product complex of the gas-phase ligand exchange Ni(CH2CHCH2)Cp + SiH(CH3)3 → NiHCp + Si(CH2CHCH2)(CH3)3, 2S+1 = 1 by ωB97X-D3(BJ) → length of the Ni–C bond that is cleaved in the reaction 1.98 Å, MBO of the Ni–C bond that breaks in the reaction 1.26, length of the Si–H bond that is cleaved in the reaction 3.56 Å, MBO of the Si–H bond that breaks in the reaction 0.00, distance between the Ni and H atoms that become bonded in the reaction 1.44 Å, nickel-hydrogen bond order from Mayer analysis for the bond that the reaction forms 0.91
protolysis of cyclopentadienyl(nitrosyl)nickel by HCOOH in the gas phase, giving Ni(HCOO)(NO) and cyclopentadiene by ωB97X-D3(BJ) (remark: spin-contaminated) → bond length r(Ni–C) (reactant 1, reacting bond) 2.14 Å, MBO of the reacting Ni–C bond in reactant 1 1.74, Ni partial charge in the first reactant (Hirshfeld scheme) 0.17 e